AlMgGd3S7 (P6_3) by r2SCAN and HSE06 -> largest longitudinal e 1.08 C/m², largest longitudinal d 13.6 pC/N, largest shear d 13.2 pC/N, size of hydrostatic d 7.2 pC/N, largest longitudinal g 92.5 mV m/N, largest thickness coupling k2 8.1 %